Computed values

Within DFT (r2SCAN), a (100) slab of D0a Pt3Nb (thickness t = 6.8 Å) is found to have a surface energy σ of 1.9 J/m².

Ta_Ti in orthorhombic Rh5Ti2Si (Pbam) (doped with 25% tantalum) was studied in hybrid DFT (HSE06), where its electronic density of states near the Fermi level (within about 0.4 eV) equals 0.239 states/eV per atom.

Pt2SnSi2 (P63/mmc) was studied in DFT (r2SCAN), where its electronic density of states near the Fermi level (within about 0.4 eV) equals 0.283 states/eV per atom.

tetragonal NbZr2Si2 (P4/mbm) was studied in DFT (r2SCAN), where its electronic density of states near the Fermi level (within about 0.2 eV) equals 0.398 states/eV per atom.